We ran r2SCAN+rVV10 on a freestanding (110)-oriented tetragonal HfO2 (P42/nmc) thin film with a thickness of 6 cation layers (indexed on a 3.6 × 3.6 × 5.2 Å cell, with 2 H2O taken up on each face per 26 Å² cell) (remark: not checked against measurements; it may have no barrier to the lower form; only metastable) and found that its deviation of the cation interplanar spacing d_1,2 from its bulk value (planes indexed from the surface, averaged over the two film surfaces) is 0.0 %, its deviation of the cation interplanar spacing d_2,3 from its bulk value (planes indexed from the surface, averaged over the two film surfaces) is -0.3 % and its deviation of the cation interplanar spacing d_3,4 from its bulk value (planes indexed from the surface, averaged over the two film surfaces) is 0.1 %.
We ran r2SCAN+rVV10 on a freestanding Hf0.5Zr0.5O2 membrane with (101) faces and 4 cation layers, derived from the polar oIII polymorph (Pca2_1) (polar axis c, Hf and Zr in alternate planes, with 1 × (F⁻ added on the positive face and O replaced by F on the negative face) per 37 Å² cell) (remark: not checked against measurements) and found that its interlayer relaxation between cation layers 1 and 2 relative to the bulk (numbered from the positive polar surface) is -11.5 %, its interlayer relaxation between cation layers 2 and 3 relative to the bulk (numbered from the positive polar surface) is 8.4 % and its interlayer relaxation between cation layers 3 and 4 relative to the bulk (numbered from the positive polar surface) is -13.5 %.
We ran r2SCAN+rVV10 on a freestanding ZrO2 membrane with (011) faces and 12 cation layers, derived from the polar oIII polymorph (Pca2_1) (polar axis c, bare, faces named by its polarization as cut) (remark: this method missed its lab check; the film left that phase as it relaxed, and what it became depends on the search) and found that its interlayer relaxation between cation layers 1 and 2 relative to the bulk (numbered from the positive polar surface) is -36.5 %, its interlayer relaxation between cation layers 2 and 3 relative to the bulk (numbered from the positive polar surface) is 39.1 %, its interlayer relaxation between cation layers 3 and 4 relative to the bulk (numbered from the positive polar surface) is -27.1 %, its interlayer relaxation between cation layers 4 and 5 relative to the bulk (numbered from the positive polar surface) is 30.9 %, its interlayer relaxation between cation layers 5 and 6 relative to the bulk (numbered from the positive polar surface) is -23.7 % and its interlayer relaxation between cation layers 6 and 7 relative to the bulk (numbered from the positive polar surface) is 28.8 %.